Calculated properties

* YCo₃Si (P4mm, #99): r2SCAN density 6.50 g/cm³, energy above competing phases 117 meV/atom, cohesive energy 4.91 eV/atom, states at Fermi level 0.69 per eV per atom
* Ni₆Fe₃Se₄S₄ (R3m, #160): PBE bulk modulus 113 GPa
* Na₂ZrGe₂O₇ (P1̄, #2): HSE06 net magnetic moment 0.00 μB per atom
* cesium lead fluoride (P2₁3, #198): r2SCAN net magnetic moment 0.00 μB per atom
* Mn₂CrRuO₆ (R3, #146): r2SCAN+U largest atomic moment 3.96 μB, magnetisation 0.44 T, lead of parallel spins over the best other order -1 meV per magnetic atom
* rock salt yttrium monosulfide: r2SCAN formation energy -2.26 eV per atom
* RbAgBi2Se4 (R-3m): r2SCAN+rVV10 formation energy -0.62 eV per atom
* delafossite silver aluminate (R3̄m, #166): TASK calculated excess of the least direct gap over the band gap in TASK 1.65 eV
* NiAs2 (C2/c): r2SCAN density 6.53 g/cm³, cohesive energy 3.65 eV/atom [experiment: NiAs2 (rammelsbergite, Pnnm): density 7.1 g/cm³ (specific gravity)]
* ZnAl2O4 spinel (Fd-3m): r2SCAN shear modulus 110 GPa, Young's modulus 281 GPa [experiment: shear modulus 95.1 GPa (gahnite, Voigt-Reuss-Hill average, Brillouin scattering), Young's modulus 230 GPa (ceramic)]
* CsRbAu₂ (P4/mmm, #123): PBE net magnetic moment 0.00 μB per atom
* portlandite (calcium hydroxide), orbitals: Ca H O: r2SCAN+rVV10 calculated band gap of a free layer 4.45 eV
* Mg₂Ru₅Sn₃ (P6₃/mmc, #194): r2SCAN net magnetic moment 0.00 μB per atom
* KInIBr (P4/mmm): PBE density 3.62 g/cm³, energy above competing phases 22 meV/atom, cohesive energy 2.57 eV/atom
* Nb₂FeC (P6₃/mmc, #194): PBE density 7.75 g/cm³, energy above competing phases 241 meV/atom, cohesive energy 6.87 eV/atom, states at Fermi level 0.68 per eV per atom
* NbI₂Br₂ (Cm, #8): r2SCAN electronic permittivity by r2SCAN 6.88
* LiNdSeS (R3m, #160): r2SCAN density 4.62 g/cm³, energy above competing phases 15 meV/atom
* CsAuTe (Pnma): HSEsol net magnetic moment 0.00 μB per atom
* LiNbO3-type lead nickelate: a study of an altermagnet's splitting in HSE06 (with r2SCAN+U's k-mesh correction) (remark: from a coarse k-mesh) mean altermagnetic splitting in HSE06 0.030 eV
* Rb₂PtH₆ (Fm3̄m, #225): r2SCAN+rVV10 density 4.15 g/cm³, energy above competing phases -107 meV/atom, cohesive energy 2.89 eV/atom
* ZrSnCl₆ (P3̄1c, #163), gap: HSE06, wavelength: 589, thickness: 500: r2SCAN with independent particles and HSE06's gap spread of the onset of absorption between polarisations 0.08 eV, absorption coefficient at 589 nm 0.00 per μm, electronic permittivity by independent particles 3.82, Abbe number 11.8
* Ni₂SnS₄ (Cmmm, #65): r2SCAN net magnetic moment 0.00 μB per atom
* ScSn2TaO6 (Pc): r2SCAN+rVV10 volume 13.7 Å³ per atom
* ReGaSi (I4mm, #107): r2SCAN net magnetic moment 0.00 μB per atom
* Mn2Co4GaP (P4/mmm), pair: Ga P: PET-OMATPES, in a cluster expansion on structures that the potential relaxed and DFT didn't ordering energy by a learned potential's cluster expansion 8 meV per atom
* CuZn₂GaSe₄ (I4̄, #82): r2SCAN density 5.40 g/cm³, energy above competing phases 7 meV/atom, cohesive energy 3.18 eV/atom
* Tc₃Al (Fm3̄m, #225): r2SCAN volume 14.1 Å³ per atom
* brownmillerite-type Sr₂Fe₂O₅ (Ima2, #46): r2SCAN+U fit to orders, Monte Carlo Néel temperature by the fit to orders 596 K [experiment: Néel temperature 700 K (brownmillerite, approximate)]
* PbYCuS₃ (Cmcm, #63): HSE06 formation energy -1.26 eV per atom
* AgHf₂IrTe₄ (Fd3̄m, #227): HSE06 calculated band gap 0.00 eV
* NaB₂F₇ (C2, #5): r2SCAN density 2.07 g/cm³, energy above competing phases 6 meV/atom, cohesive energy 5.06 eV/atom
* KTl₂ZnCl₅ (P2₁, #4): r2SCAN+rVV10 density 4.84 g/cm³, cohesive energy 3.06 eV/atom